Task: estimate the r²SCAN result for KScPb$_2$S$_6$ [Amm2].
Answer: density 3.671 g/cm³, mean distance to the nearest neighbour 2.447 Å, lattice constant a 11.32 Å, lattice constant b 5.240 Å, lattice constant c 10.54 Å and mean distance from the S site to its first shell of neighbours 2.614 Å

Q: What does r²SCAN give for LaCoCuSi$_2$ [I$\bar{4}$m2]?
A: The net moment is 0.3 μB per atom.